Q: What does transition-state theory on rev-vdW-DF2//r2SCAN+rVV10 give for WOCl4 adsorbed on a full inhibitor layer of aniline (bound by aniline → C6H6N* + ½ H2; 4.5 per nm²) on bare TiN(100) (1.78 nm² cell) (remark: not checked against measurements; the adsorbed precursor is ionized, so this holds only at about one per cell; with estimated vibrations)?
A: The Arrhenius activation energy of molecular desorption (400 °C) is 0.64 eV, the log10 of the rate constant of molecular desorption in s⁻¹ (250 °C) is 10.5, the log10 of the rate constant of molecular desorption in s⁻¹ (400 °C) is 11.9 and the log10 of the rate constant of molecular desorption in s⁻¹ (550 °C) is 12.8.